Task: estimate the PBEsol ΔSCF on r²SCAN+rVV10 geometries result for a C atom (in a molecule with no bond to the surface; bonded to 3 H and C) of intact adsorbed butanal on α-cristobalite SiO2(101) surface with 4.9 single silanol groups per nm² (surface coverage 0.61 nm⁻²) (remark: its lab check passed, but had no case like this; at best metastable, as a reacted form is lower).
Answer: E_B(C 1s) (adsorbate-free surface E_vac = 0, calibrated to one experimental line) 290.42 eV